Formula	Space group	Theory	Computed E$_{g}$ [eV]	expt.
BaTa$_{5}$Ni$_{3}$	Pbcm, No. 57	r2SCAN meta-GGA	0.00	-
CaB$_{2}$O$_{4}$	P6$_{3}$, No. 173	HSE06 hybrid DFT	7.84	-
LaAsS	Pnma, No. 62	HSE06 hybrid DFT	0.00	-
PdHf$_{2}$O$_{6}$	P321, No. 150	r2SCAN+rVV10	2.13	-
ZnGaAsPo	P3m1, No. 156	r2SCAN meta-GGA	0.00	-
Cr$_{2}$Te$_{2}$S	Pbcn, No. 60	HSE06 hybrid DFT	0.00	-
InVO$_{4}$	P2$_{1}$/c, No. 14	DD-RSH-CAM with spin-orbit coupling	4.40	-
V2O5	P21/m	HSE06 hybrid DFT	3.29	V2O5 (Pmmn): band gap = 2.3 eV